With r²SCAN+rVV10, we obtain for ZrO₂ in the monoclinic P21/c phase, Y substituting on 6.25% of cation sites and F on 3.12% of anion sites (relaxed lattice parameters and positions (zero stress), one Zr₃₀Y₂O₆₂F₂ SQS, no configurational averaging) a mass density ρ of 5.768 g/cc and an effective infrared-active mode frequency of 345 1/cm. With r²SCAN+rVV10, we obtain for the P21/c monoclinic phase of Hf₀.₅Zr₀.₅O₂ with Sc dopants at 6.25% of cation sites and charge-neutralizing O vacancies at 1.56% of sites (epitaxially strained to the (111) plane of the polar phase at +1% biaxial strain, in its own lowest-energy orientation, single Hf₁₅Zr₁₅Sc₂O₆₃ SQS) a mass density ρ of 8.063 g/cc and an effective infrared-active mode frequency of 343 1/cm. With PBEsol, we obtain for amorphous Ta45Si30N25 (melt-quenched) (remark: a learned potential made the glass) a dens. of 11.1 g/cc. Calculations on randomly placed Hf atoms on Si sites in Hf2Si (I4/mcm) (6.2 per 100 lattice sites, or 19% of the Si sites) with PBEsol yield a ρ_calc of 12.1 g/cc and a volume dilatation referred to a perfect lattice of as many sites (uncertain by no less than 0.5 percentage points) of 3.8 %. Calculations on solid Sn(tBu)2(S2CNMe2)Cl (crystalline molecular solid, P21/c, 4 formula units per primitive unit cell, crystallographic disorder removed in the model) with rev-vdW-DF2 yield a D_calc of 1.609 g/cc and a lattice parameter along the unique axis of 15.650 Å. Calculations on polar orthorhombic (Pca21) HfO₂ with Mg on 3.12% of the cation sites and compensating vacancies on 1.56% of the O sites ((111) thin film under -2% biaxial strain, one quasirandom Hf₃₁MgO₆₃ supercell) with r²SCAN+rVV10 yield a mass density ρ of 10.519 g/cc and an effective infrared-active mode frequency of 322 1/cm. Calculations on tetragonal (P42/nmc) HfO2 with Gd on 6.25% of the cation sites, Sc on 6.25% of the cation sites and compensating vacancies on 3.12% of the O sites (stress-free, one quasi-random Hf28Gd2Sc2O62 cell) with r²SCAN+rVV10 (remark: the tetragonal cell is distorted, and is tetragonal only on average) yield a mass density ρ of 9.964 g/cc and an effective infrared-active mode frequency of 269 1/cm. With r²SCAN+rVV10, we obtain for tetragonal (P42/nmc) ZrO2 with La on 6.25% of the cation sites and Ta on 6.25% of the cation sites (stress-free, one quasi-random Zr28La2Ta2O64 cell) a mass density ρ of 6.385 g/cc and an effective infrared-active mode frequency of 208 1/cm. With rev-vdW-DF2, we obtain for solid Ga(C9H19N)(C3HF6O)3 (C9H19N has SMILES CC1(C)CCCC(C)(C)N1, C3HF6O has SMILES [O-]C(C(F)(F)F)C(F)(F)F) (P21/c molecular solid, 4 f.u. in each primitive cell, hypothetical packing borrowed from the analogous indium compound) a D_calc of 1.836 g/cc and a lattice parameter along the unique axis of 11.098 Å. With rev-vdW-DF2, we obtain for solid Rh(C5H6ClO2)3 (C5H6ClO2 has SMILES CC(=O)C(Cl)=C(C)[O-]) (C2/c molecular solid, 2 f.u. in each primitive cell, hypothetical packing borrowed from the analogous iron compound) a D_calc of 1.835 g/cc and a lattice parameter along the unique axis of 9.324 Å. Calculations on solid Rh4F20 (molecular crystal, space group P21/c, 2 formula units per primitive cell) with rev-vdW-DF2 yield a D_calc of 4.031 g/cc and a lattice parameter along the unique axis of 9.839 Å. Calculations on monoclinic (P21/c) HfO2 with Al on 6.25% of the cation sites and compensating vacancies on 1.56% of the O sites (clamped to the polar phase's (001) plane at +3% biaxial strain, in its own lowest orientation, one quasi-random Hf30Al2O63 cell) with r²SCAN+rVV10 yield a mass density ρ of 9.629 g/cc and an effective infrared-active mode frequency of 336 1/cm. Calculations on wurtzite Al₀.₆₇Sc₀.₃₃N with 16.7% B on the cation sublattice ((0001) thin film under -3% biaxial strain, one quasirandom Al₂₄Sc₁₆B₈N₄₈ supercell) with r²SCAN+rVV10 yield a mass density ρ of 3.485 g/cc, an ω_eff,⊥ of the polar phonons (⊥ c) of 603 1/cm and an effective frequency of polar phonons polarised along c of 452 1/cm. Calculations on polar orthorhombic (Pca21) HfO2 with Si on 6.25% of the cation sites ((111) film at +2% biaxial strain, one quasi-random Hf30Si2O64 cell) with r²SCAN+rVV10 (remark: the polar phase is strongly distorted) yield a mass density ρ of 9.933 g/cc and an effective infrared-active mode frequency of 266 1/cm. Calculations on non-crystalline W₂C (nspin = 1) with RPBE on rescaled r²SCAN cells (remark: not checked against measurements; a learned potential made the glass) yield a material density of 16.11 g/cc. Calculations on wurtzite AlN with Sc on 25% of the cation sites ((0001) film at 0% biaxial strain, one quasi-random Al36Sc12N48 cell) with r²SCAN+rVV10 yield a mass density ρ of 3.366 g/cc, an ω_eff,⊥ of the polar phonons (⊥ c) of 628 1/cm and an effective frequency of polar phonons polarised along c of 519 1/cm. Calculations on tetragonal (P42/nmc) Hf0.5Zr0.5O2 with Lu on 6.25% of the cation sites and compensating vacancies on 1.56% of the O sites (clamped to the polar phase's (001) plane at +2% biaxial strain, in its own lowest orientation, one quasi-random Hf15Zr15Lu2O63 cell) with r²SCAN+rVV10 (remark: the tetragonal cell is distorted, and is tetragonal only on average) yield a mass density ρ of 7.990 g/cc and an effective infrared-active mode frequency of 346 1/cm. With r²SCAN+rVV10, we obtain for polar orthorhombic (Pca21) HfO₂ with Nd on 6.25% of the cation sites and compensating vacancies on 1.56% of the O sites (relaxed lattice parameters and positions (zero stress), one Hf₃₀Nd₂O₆₃ SQS, no configurational averaging) a mass density ρ of 10.249 g/cc and an effective infrared-active mode frequency of 300 1/cm. Calculations on randomly located hydrogen interstitial defects (H_i) in cobalt (P6₃/mmc) (defect-to-lattice-site ratio 6.2:100, initial spin moments aligned parallel) with PBEsol yield a ρ_calc of 9.39 g/cc and a volume dilatation referred to a perfect lattice of as many sites (uncertain by no less than 0.5 percentage points) of 1.3 %. Calculations on Si lattice sites left vacant at random in cobalt disilicide (Fm3̄m) (defect-to-lattice-site ratio 5.8:100, corresponding to 9% of the silicon positions) with PBEsol yield a ρ_calc of 5.05 g/cc and a volume dilatation referred to a perfect lattice of as many sites (uncertain by no less than 0.5 percentage points) of -3.4 %. With rev-vdW-DF2, we obtain for solid Rh2(C5HF6N2)4(MeCN)2 (C5HF6N2 has SMILES FC(F)(F)c1cc(C(F)(F)F)[n-]n1) (molecular solid, space group: P1̄, formula units per primitive cell: 1) a D_calc of 2.107 g/cc. With rev-vdW-DF2, we obtain for solid Sc(C5Me5)2(allyl) (I4̄ molecular solid, 4 f.u. in each primitive cell, hypothetical packing borrowed from the analogous lutetium compound) a D_calc of 1.160 g/cc, a lattice constant a of 22.070 Å and a lattice constant c of 8.382 Å. With r²SCAN+rVV10, we obtain for polar orthorhombic (Pca21) HfO2 with Ce on 6.25% of the cation sites, with the dopants filling adjacent cation planes in turn, normal to the polar phase's c axis (stress-free, Hf30Ce2O64 cell) a mass density ρ of 10.281 g/cc and an effective infrared-active mode frequency of 302 1/cm. Calculations on randomly located carbon interstitial defects (C_i) in tantalum (Im3̄m) (3.0 defects per 100 lattice sites) with PBEsol yield a ρ_calc of 16.9 g/cc and a volume dilatation referred to a perfect lattice of as many sites (uncertain by no less than 0.5 percentage points) of 1.4 %.